Computed values

Compound  Space group  Theory  Harmonic mean of the directional hole effective masses [m_e]  GH [GPa]  Aggregate Young's modulus Y (VRH) [GPa]  Poisson's ratio (Hill)  Longitudinal sound speed in the polycrystalline material [km/s]
orthorhombic TiSiO4  Cmmm, orthorhombic  r2SCAN meta-GGA  1.738  160.8  402.6  0.252  10.69